First-principles data

| Formula | Space group | Case | Method | Remark | Result |
|---|---|---|---|---|---|
| tetragonal Cu2SiSe4 | No. 121 | S at the Se position (S_Se), on 1 of 20 sublattice sites | HISS | - | density of states within about 0.4 eV of the Fermi level 0.583 states/eV per atom |
| monoclinic Co5CaBaGe4 | No. 8 | - | GAM | - | density of states within about 0.4 eV of the Fermi level 0.828 states/eV per atom; spin polarisation near the Fermi level -31.18 %; largest spin moment on one atom 1.297 μB |
| trigonal HgLiKF6 | No. 149 | neutral He interstitial (He_i), 27-atom supercell | HSE06 | doubtful: the average over energy may be far from the value at the Fermi level itself, and can even change the other way | density of states within about 0.4 eV of the Fermi level 0.549 states/eV per atom |
| orthorhombic MoY3C3 | No. 63 | - | LDA | - | density of states within about 0.4 eV of the Fermi level 0.417 states/eV per atom |